DFT results

At the PBEsol level, C11b tungsten disilicide (under biaxial strain of -0.5% in the (100) plane) shows a lowest q = 0 optical phonon frequency ν_opt (minus sign if imaginary) of 266.3 cm-1.
At the PBEsol level, ordered Mg0.25Zn0.75S in No. 156 (under biaxial strain of +3% in the (0001) plane) shows a lowest q = 0 optical phonon frequency ν_opt (minus sign if imaginary) of 52.32 cm-1.
At the PET-OMat-S (machine-learned potential) level, ordered In0.5Ga0.5Sb in No. 156 shows a lowest q = 0 optical phonon frequency ν_opt (minus sign if imaginary) of 31.59 cm-1.
At the r2SCAN level, NiCu2 in No. 225 (lattice fixed to that of NiPt2) shows a lowest q = 0 optical phonon frequency ν_opt (minus sign if imaginary) of 118.2 cm-1.
At the LDA level, ordered GeS0.5Se0.5 in No. 31 shows a lowest q = 0 optical phonon frequency ν_opt (minus sign if imaginary) of 44.97 cm-1.
According to SevenNet-l3i5 (machine-learned potential), Os2BSb in P21 (remark: doubtful: it relaxed to a cell whose proportions differ from the given one's by over 8%) has a lowest q = 0 optical phonon frequency ν_opt (minus sign if imaginary) of 51.92 cm-1.
At the PBEsol level, GeSiO4 in C2221 (+1% uniaxial strain along [001]) shows a lowest q = 0 optical phonon frequency ν_opt (minus sign if imaginary) of 62.61 cm-1, an orientationally averaged electronic relative permittivity ε_r,∞ of 2.567 and a zero-frequency electronic refractive index (directional average) of 1.602.
According to PET-OMAD-S (machine-learned potential), ordered W0.5Mo0.5S3 in No. 123 has a lowest q = 0 optical phonon frequency ν_opt (minus sign if imaginary) of -44.98 cm-1.
According to PBE, wurtzite magnesium oxide has a lowest q = 0 optical phonon frequency ν_opt (minus sign if imaginary) of 186.8 cm-1.
According to PET-OMat-S (machine-learned potential), wurtzite aluminum arsenide in No. 186 (lattice fixed to that of GaAs) has a lowest q = 0 optical phonon frequency ν_opt (minus sign if imaginary) of 75.79 cm-1.
According to PET-OMat-S (machine-learned potential), chalcopyrite copper indium telluride has a lowest q = 0 optical phonon frequency ν_opt (minus sign if imaginary) of 46.50 cm-1.
According to PBEsol, Mg3P2 in P-3m1 has a lowest q = 0 optical phonon frequency ν_opt (minus sign if imaginary) of 161.3 cm-1, an orientationally averaged electronic relative permittivity ε_r,∞ of 9.355 and a zero-frequency electronic refractive index (directional average) of 3.059.
According to PBEsol, ScGaAl2N4 in No. 111 has a lowest q = 0 optical phonon frequency ν_opt (minus sign if imaginary) of 206.7 cm-1, an orientationally averaged electronic relative permittivity ε_r,∞ of 5.706, a zero-frequency electronic refractive index (directional average) of 2.389 and an optical birefringence (extraordinary minus ordinary) of 0.015.
According to PBE, rutile TiO2 in P42/mnm (+1.5% biaxial strain in the (001) plane) has a lowest q = 0 optical phonon frequency ν_opt (minus sign if imaginary) of -124.8 cm-1.
According to PBE, wurtzite indium antimonide in No. 186 (under biaxial strain of +2% in the (10-10) plane) has a lowest q = 0 optical phonon frequency ν_opt (minus sign if imaginary) of 31.76 cm-1.
At the PET-OMat-S+D3(BJ) (machine-learned potential) level, Au2CdSnS4 in No. 121 shows a lowest q = 0 optical phonon frequency ν_opt (minus sign if imaginary) of -36.27 cm-1.